Simulation summary

When tetragonal BTO (P4mm, tetragonal) is calculated with PET-OMAD-S (machine-learned potential), the minimum optical phonon frequency ω_min at the Γ point (imaginary modes negative) is -117.2 cm-1.
When ScBN2 (P3m1, trigonal) is calculated with PBEsol (remark: doubtful), the conduction-band effective mass is 1.47 m_e.
When YGa4AlN6 (P3m1, trigonal) is calculated with PET-OMAD-S (machine-learned potential), the E_form is -0.82 eV per atom.
We ran vdW-DF-cx on Sc2InGaSe6 (R3, rhombohedral) and found that its E_form is -1.11 eV per atom.
When Ga4P3Sb (Amm2) (+1.5% uniaxial strain along [100], other dimensions held) is calculated with PBEsol, the strain energy is 2.065 meV per atom and the σ (uniaxial, tension positive) is 2.009 GPa.
When Sr3ZrRuO7 (I4mm, tetragonal) is calculated with PBE, the theoretical density is 5.448 g/cm³, the average nearest-neighbour interatomic distance is 2.164 Å, the a-axis length is 4.075 Å, the unit-cell edge length c is 20.82 Å and the average of the 6 shortest interatomic distances from the Zr site is 2.064 Å.
We ran PBE on Zn2GaAl3O8 (Cm, monoclinic) and found that its theoretical density is 4.724 g/cm³, its average nearest-neighbour interatomic distance is 1.919 Å, its a-axis length is 17.26 Å, its b is 3.108 Å, its unit-cell edge length c is 5.394 Å and its conventional unit cell angle β is 95.96 degrees.
When chromatite (calcium chromate) is calculated with PBE, the static dielectric constant κ is 9.0.
We ran PBEsol on Al2TiO5 (Cmc21) (+2% uniaxial strain along [010]) and found that its a-axis length is 3.603 Å, its b is 9.640 Å, its unit-cell edge length c is 9.517 Å, its theoretical density is 3.653 g/cm³, its average nearest-neighbour interatomic distance is 1.860 Å and its smallest first-neighbour distance of titanium is 1.832 Å. As measured, unstrained Al2TiO5 (Cmcm) has a density of 3.68 g/cm³ (theoretical full density).
We ran PBEsol on fcc cobalt and found that its magnetization M is 1.63 Bohr magnetons per atom. Experimentally, it has a saturation moment per atom of 1.7 μB (fcc, bulk phase value).
When CaCrSiO5 (C2/c, monoclinic) is calculated with PBE+U, the cell volume per atom is 11.5 Å³/atom.
When MgCdSSe (Pmm2, orthorhombic) is calculated with PET-OMat-S (machine-learned potential), the cell volume per atom is 26.4 Å³/atom.
When BaAl2ZrO6 (R32) is calculated with PBE+U, the hole effective mass (harmonic mean over directions) is 1.082 m_e.
When h-boron nitride (under +1.12% shear between [11-20] and [1-100]) is calculated with rev-vdW-DF2 (remark: doubtful), the hole effective mass (harmonic mean over directions) is 0.948 m_e.
We ran PBEsol on Au4CuIn2Sn (Pmm2, orthorhombic) (external pressure of 12 GPa) and found that its average DOS within approximately ±0.2 eV of the Fermi level is 0.302 states/eV per atom.
When Ru3Rh2Al5 (P4/mmm, tetragonal) ((100) plane strained biaxially by +2%) is calculated with PBEsol, the strain energy is 12.10 meV per atom and the mean in-plane normal stress in the tension-positive convention is 7.217 GPa.